Calculated properties

| crystal | system | theory | remark | E(parent bulk) − E(monoclinic P21/c bulk) [meV per cation] |
|---|---|---|---|---|
| freestanding ZrO2 membrane with (100) faces and 3 cation layers, derived from the polar oIII polymorph (Pca2_1) | polar axis ∥ c, adsorbate-free | HSE06 on r2SCAN+rVV10 geometries | not checked against measurements | 62.7 |